{"formula": "cubic cobalt disulfide (CoS2)", "sg": "Pa-3", "xc": "r²SCAN", "G [GPa]": 65.8, "elastic modulus (E) [GPa]": 166, "Poisson's ratio ν": 0.26, "ρ_calc [g/cm^3]": 4.84, "modulus of hydrostatic compression [GPa]": 116, "A_U": 0.21, "measured": "density 4.8213 g/cm³ (300 K), bulk modulus 118.3 GPa (cattierite, single crystal, isothermal, linear P-V fit to 3.6 GPa, static compression)"}
{"formula": "tetragonal Sc2FeGa8", "sg": "P4/mmm", "xc": "r²SCAN", "formation energy per atom [eV/atom]": -0.41}